DFT results

crystal	space group	theory	remark	ΔE_mix vs. C222 SnSi₂O₆ and C222 SnGe₂O₆ [meV/atom]
GeO₆SiSn	P2	LDA	doubtful: the cell and its end members may not have kept one structure	2.111